Compound & Symmetry & System & Method & Result \\
\hline
AcCl3 (actinium trichloride) & P63/m & (12-30) face, top layer Cl, then Cl, Ac and 2 Cl & r2SCAN+rVV10 & outward displacement of the outermost Cl atoms relative to the slab centre -0.03 Å \\
brannerite-type zinc metavanadate & C2/m & (20-1) face, top layer O, then V & DFT (r2SCAN) & outward displacement of the outermost O atoms relative to the slab centre -0.02 Å \\
Y2In & P63/mmc & (10-10) face, top layer YIn, then 2 Y & DFT (r2SCAN) & outward displacement of the outermost Y atoms relative to the slab centre 0.04 Å; outward displacement of the outermost In atoms relative to the slab centre -0.15 Å \\
MgAuGa & P-62m & (10-10) face, top layer Mg, then Au & DFT (r2SCAN) & outward displacement of the outermost Mg atoms relative to the slab centre -0.03 Å \\
LaPdGe2 & Cmcm & (001) surface, ending in LaPdGe2 over LaPdGe2 & DFT (r2SCAN) & outward displacement of the outermost La atoms relative to the slab centre -0.14 Å; outward displacement of the outermost Pd atoms relative to the slab centre -0.04 Å \\
MgHg2CdSe4 & I-42m & (102) face, top layer MgHg2CdSe4, then MgHg2CdSe4 & r2SCAN+rVV10 & outward displacement of the outermost Se atoms relative to the slab centre 0.20 Å; outward displacement of the outermost Mg atoms relative to the slab centre -0.53 Å; outward displacement of the outermost Hg atoms relative to the slab centre -0.54 Å; outward displacement of the outermost Cd atoms relative to the slab centre -0.57 Å \\
K6CoS4 & P63mc & (11-20) face, top layer K, then KS & r2SCAN+rVV10 & outward displacement of the outermost K atoms relative to the slab centre -0.05 Å \\
SrZrN2 & R-3m & (10-11) face, top layer a half layer of Sr, then N & DFT (r2SCAN) & outward displacement of the outermost Sr atoms relative to the slab centre 0.28 Å \\
NaCl-type cesium hydride & - & (100) face, top layer CsH, then CsH & r2SCAN+rVV10 & outward displacement of the outermost Cs atoms relative to the slab centre 0.00 Å; outward displacement of the outermost H atoms relative to the slab centre -0.05 Å \\
C-type scandia & - & (201) face, top layer O, then Sc, ScO2, 2 O and O & DFT (r2SCAN) & outward displacement of the outermost O atoms relative to the slab centre -0.08 Å \\
yttrium hafnate pyrochlore & - & (110) face, top layer a half layer of O, then a half layer of YHf, a half layer of O and YHfO3 & DFT (r2SCAN) & outward displacement of the outermost O atoms relative to the slab centre -0.16 Å \\
WC-type zirconium monotelluride & - & (11-20) face, top layer a half layer of ZrTe, then ZrTe & DFT (r2SCAN) & outward displacement of the outermost Zr atoms relative to the slab centre -0.72 Å; outward displacement of the outermost Te atoms relative to the slab centre 0.38 Å \\
ilmenite-type ZnGeO3 & R-3 & (10-11) surface, ending in O over Ge & DFT (r2SCAN) & outward displacement of the outermost O atoms relative to the slab centre 0.19 Å \\
L12 LuAl3 & - & (111) face, top layer LuAl3, then LuAl3 & DFT (r2SCAN) & outward displacement of the outermost Lu atoms relative to the slab centre -0.01 Å; outward displacement of the outermost Al atoms relative to the slab centre 0.13 Å \\
Cr2B (dichromium boride) & Fddd & (111) face, top layer Cr, then 2 Cr & DFT (r2SCAN) & outward displacement of the outermost Cr atoms relative to the slab centre 0.05 Å \\
NaCdSb & Pnma & (101) face, top layer NaSb, then Na & r2SCAN+rVV10 & outward displacement of the outermost Sb atoms relative to the slab centre 0.19 Å; outward displacement of the outermost Na atoms relative to the slab centre 0.23 Å \\